[HSE12] zinc-blende ZnO, sheared by +2.25% between the [001] and [110] axes: theoretical band gap = 2.85 eV; vs experiment: unstrained ZnO (zinc blende, F-43m): band gap = 3.27 eV
[HSE06] ZnIn2SnP4 [I-42m]: theoretical smallest direct gap = 1.469 eV
[SevenNet-0+D3(BJ) (machine-learned potential)] K2Al2Se3Te [C2]: formation energy = -1.03 eV per atom
[MACE-MPA-0 (machine-learned potential)] TiCr2Mn [F-43m]: longitudinal speed of sound in a polycrystal = 6.138 km/s, transverse speed of sound in a polycrystal = 2.911 km/s, elastic Debye temperature = 419.5 K
[LDA] Rb2CaF4 [I4/mmm] (remark: doubtful: it includes the strain energy of another functional's geometry): formation energy = -3.45 eV per atom
[PBEsol] MgLi2SnTe4 [I-4], at 3 GPa: volume = 29.2 Å³ per atom
[HSE06] Rh3Ir [Pm-3m], +3% uniaxial strain along [001]: theoretical band gap = 0.00 eV
[TASK] CuAu-ordered Ga0.5Al0.5N [P-4m2]: theoretical band gap = 4.16 eV